Computed values

| Crystal | Case | Functional | Remark | ⁶⁷Zn C_Q [MHz] |
|---|---|---|---|---|
| glassy InGaZnO4 | Zn atom (bonded to 4 O; to 5 O without the defect; 2.38 Å from the defect) at an O vacancy (charge +2; the missing O was bonded to 2 In, 1 Ga and 1 Zn; nearest metals Ga at 2.2 Å, Zn at 2.4 Å, In at 2.4 Å, In at 3.0 Å and Zn at 3.4 Å) | LAK on r²SCAN geometries | such values missed their lab check; a learned potential made the glass | -20.2 |
| amorphous InGaZnO_x (In/Ga/Zn molar ratio 4/1/1) | Zn atom (bonded to 5 O at 2.00 to 2.16 Å), defect-free, quenched sample 3 | LAK on r²SCAN geometries | such values missed their lab check; a learned potential made the glass | 27.0 |
| amorphous oxide of In and Zn in the atomic ratio 1:3 | Zn atom (bonded to 4 O; 2.63 Å from the defect) at interstitial H (charge +1; as a hydroxyl; nearest metals Zn at 2.3 Å, Zn at 2.4 Å, Zn at 2.4 Å, Zn at 2.6 Å and Zn at 2.6 Å) | HSE06 on r²SCAN geometries | such values missed their lab check; a learned potential made the glass | 10.9 |
| amorphous oxide of Ga and Zn in the atomic ratio 1:5 | Zn atom (bonded to 4 O at 1.89 to 2.10 Å) (the higher in coupling of 2 such), defect-free, quenched sample 2 | LAK on r²SCAN geometries | such values missed their lab check; a learned potential made the glass | 26.8 |